Calculated properties

We ran r2SCAN+U on the lithium nickel tungsten oxide Li2NiW2O8 (P-1) and found that its magnitude of the Ni quadrupole coupling constant is 9.74 MHz, its highest ν_NQR(Ni) is 5.39 MHz, its EFG Vzz (W) is 23.1 ×10²¹ V/m² and its EFG asymmetry parameter η at the W site is 0.49.

We ran r2SCAN meta-GGA on the Ba-Ca-Au compound BaCa2Au6 (Immm) and found that its magnitude of the Ca quadrupole coupling constant is 0.724 MHz and its highest ν_NQR(Ca) is 0.148 MHz.

When the barium germanide BaGe (I41/amd) is calculated with r2SCAN meta-GGA, the magnitude of the Ge quadrupole coupling constant is 66.2 MHz and the highest ν_NQR(Ge) is 10.2 MHz.

When the cesium lithium cerium sulfide CsLiCeS3 (P21/m) is calculated with r2SCAN+rVV10, the magnitude of the Li quadrupole coupling constant is 0.049 MHz, the highest ν_NQR(Li) is 0.028 MHz, the EFG Vzz (Ce) is 10.2 ×10²¹ V/m² and the EFG asymmetry parameter η at the Ce site is 0.12.